First-principles data

Task: estimate the PBEsol result for the Ruddlesden-Popper form of Sr4Ti3O10 ((001) film at -2% biaxial strain, space group Cmce, the ideal Ruddlesden-Popper cell's axes a ≤ b) (remark: not checked against measurements).
Answer: lattice constant a 3.809 Å, lattice constant b 3.809 Å, lattice constant c 28.484 Å, volume per formula unit 206.61 Å³ and mean bond angle at the anions that join octahedra 171.0 degrees

Task: estimate the LC-ωPBE-D3(BJ)/SMD//B3LYP-D4 result for the aqueous Si(NH2)3-NHSi(CH3)3 + OH⁻ reaction (Si–N cleavage, SiCN cluster model) (3 additional explicit water molecules, 1 M etchant, associative mechanism) (remark: this method missed its lab check; the change with temperature is unreliable; ωB97M-V's Si-N barriers are far below those from measured etch rates).
Answer: log10 of the Eyring rate per bond in s⁻¹ (80 °C, 1 mol/L of etchant) -0.4

Task: estimate the ωB97M-V/SMD//B3LYP-D4 with no outer waters result for the reaction [Co(H2O)6]³⁺ + C2H2N3⁻ ⇌ [Co(C2H3N3)(OH)(H2O)4]²⁺ + H2O in aqueous solution (ligand, in any protonation state: 1,2,4-triazole) (remark: this method missed its lab check; the method's mean absolute error on like measurements is 8.1 log units).
Answer: log10 of the binding constant at 25 °C 26.4 and standard Gibbs energy of reaction at 25 °C -150.9 kJ/mol

Task: estimate the transition-state theory on PBE0-D3(BJ) result for the gas-phase reaction GaH2(NH2) → GaH + NH3 (remark: not checked against measurements).
Answer: log10 of the high-pressure rate constant in s⁻¹ (200 °C) -14.1, log10 of the high-pressure rate constant in s⁻¹ (300 °C) -9.3 and log10 of the high-pressure rate constant in s⁻¹ (400 °C) -5.8

Task: estimate the transition-state theory on rev-vdW-DF2//r²SCAN+rVV10 result for tetrakis(dimethylamido)hafnium adsorbed on a full inhibitor layer of 3-hexyne (bound by hexyne → C6H9* + ½ H2; 2.7 per nm²), less one molecule per cell, on bare Cu(111) slab (in-plane cell area 1.48 nm², pressure of the gas 10 Pa) (remark: not checked against measurements; with estimated vibrations).
Answer: log10 of the equilibrium fractional coverage by the intact molecule, ignoring reactions (250 °C) -8.8

Q: What does r²SCAN ΔSCF on r²SCAN+rVV10 geometries give for a Br atom (bonded to Sn; accepting an H bond from O; one of 4 alike) of intact adsorbed SnBr4 on hydroxylated α-Al2O3(0001), with 15.3 bridging OH per nm² (coverage 0.73 per nm²) (remark: not checked against measurements; a bond of the surface opens)?
A: The initial-state part of the Br 3d5/2 shift (relative to Br bonded to Sn in gaseous SnBr4) is -1.68 eV.

Task: estimate the PBEsol (partly with r²SCAN force constants) + T-matrix and Boltzmann transport result for the point defect B_In in InP (indium monophosphide) (charge state 0, defect concentration 1×10²⁰ cm⁻³, T = 300 K, within the RTA) (remark: the same calculation in r2SCAN missed its lab check).
Answer: phonon frequency (below which 50% of the heat is carried) 1.1 THz and phonon mean free path (below which 50% of the heat is carried) 470 nm

Q: What does HISS give for the point defect C_i in baddeleyite-type hafnium(IV) oxide (spin magnetic moments of 1 and 0 μB in charge states -3 and -4, respectively, metastable in charge state -3) (remark: one charge is never the lowest (negative U); the same atoms are lower as another defect; an unsure charge correction; this method missed its lab check)?
A: The transition level above valence band (-3/-4) is 4.59 eV and the transition level below conduction band (-3/-4) is 1.98 eV.

Task: estimate the r²SCAN+rVV10 result for the reaction [C6H6N]* + Ru(PhEt)(Et-chd) → [C6H6N]Ru(PhEt)* + Et-chd (Ru(PhEt)(Et-chd) = (1-ethyl-1,4-cyclohexadiene)(ethylbenzene)ruthenium) at a full inhibitor layer of aniline (bound by aniline → C6H6N* + ½ H2; 1.9 per nm²), less one molecule per cell, on bare Ru(0001) slab (1.57 nm² surface unit cell) (remark: not checked against measurements; from a constrained structure, not a true saddle).
Answer: transition-state energy (relative to the separated reactants) 0.49 eV and activation barrier (from the adsorbed state) 3.53 eV

Task: estimate the r²SCAN result for the point defect Mg_Cu in CuAl (C2/m, No. 12) (Cu(4i) site with dNN = 2.38 Å (to Al), cell angle β = 125°).
Answer: relaxation volume (240-site supercell) 10.5 Å³, distance from the defect atom to the nearest Cu atom 2.51 Å, displacement of the Mg defect atom from the center of its site 0.17 Å and Bader charge of the Mg defect atom 1.54 e

Q: What does LAK on r²SCAN geometries give for an O atom (bonded to 3 In and 1 Zn at 2.02 to 2.40 Å) in amorphous In-Ga-Zn-O (In:Ga:Zn = 5:1:3) (pristine, quenched model 1) (remark: such values missed their lab check; a learned potential made the glass)?
A: The quadrupole coupling C_Q of ¹⁷O is 3.09 MHz.

Task: estimate the RPBE on r²SCAN+rVV10 geometries result for single Pt atom on freestanding pristine monolayer 1H-MoSe2 (remark: not checked against measurements; the top is a crossing of two electronic states; assumes that the spin changes freely).
Answer: barrier to pass through the sheet from where it lands 2.69 eV